First-principles data

Mo2TaVC2 (molybdenum tantalum vanadium carbide) (Cm, no. 8) | r²SCAN+SOC | calculated band gap: 0.0 eV